- aminated monoclinic HfO2(001), with 3.8 bridging NH2 and 3.8 bridging OH per nm², surface Hf atom (bonded to 6 O; 1.7 Å below the adsorbate-free surface's top heavy atom) beside reacted Hf(NMe2)4 (turned into C8H25HfN4 (with H from the slab, on N and O)), coverage 0.95 per nm²: r2SCAN+rVV10 (remark: the surface is metastable, as it has a lower form; other products may be lower) shortest Hf–O bond 1.97 Å, distance from Hf to its farthest bonded O neighbor 2.32 Å